Calculations on the Pt4Au5(110) surface [I4/mmm, No. 139] (12.1 Å slab) with DFT-r2SCAN (remark: doubtful) yield an electronic density of states near the Fermi level (within about 0.2 eV) of 0.699 states/eV per atom.